Calculated properties

compound, symmetry, system, method, remark, result
wurtzite AlN, "P6_3mc, no. 186", "pair made of O substituting for N and a N vacancy defect, charge -1, spin 1/2, about Cs symmetry, nucleus: Al with 4 N at 1.88 to 1.91 Å, 3.44 Å from the atom with the most spin, mean of 2 alike", HSE06, "the sign means little, as η is near 1", aluminum-27 nuclear quadrupole coupling eQV_zz/h -2.81 MHz; asymmetry parameter η 0.94
alpha-Al2O3, -, "pair made of C substituting for O and N substituting for O, charge +2, spin 1/2, about C1 symmetry, nucleus: Al with 5 O at 1.84 to 1.99 Å and 1 C at 2.15 Å, 2.15 Å from the atom with the most spin", PBEsol on HSE06 geometries, -, aluminum-27 nuclear quadrupole coupling eQV_zz/h 4.85 MHz; net spin within the atom's Voronoi cell 0.034 electrons